formula; space group; system; functional; volume [Å³ per atom]
hexagonal H3LaO3; -; -; MACE-MPA-0 (machine-learned potential); 10.4
AlGa2N3; #156; P3m1 chemical order, 33% hetero-pairs; PET-OMat-S (machine-learned potential); 11.4